α-germanium, Br(Ge); r2SCAN meta-GGA; Bader charge of the Br atom in charge state +2: -0.44 e; Bader charge of the Br atom in charge state +1: -0.42 e; Bader charge of the Br atom in charge state 0: -0.46 e; Bader charge of the Br atom in charge state -1: -0.55 e
InAl₇N₈ (Cm), Br(N), ordered-alloy cell, site 2a, Al coordination number 4, mean interatomic distance to these Al atoms 1.94 Å; r2SCAN meta-GGA; Bader charge of the Br atom in charge state +2: -0.94 e
zincblende AlAs (F$\bar{4}$3m), Br atom occupying an As lattice site; r2SCAN meta-GGA; Bader charge of the Br atom in charge state +2: -0.88 e; Bader charge of the Br atom in charge state +1: -0.88 e; Bader charge of the Br atom in charge state 0: -0.89 e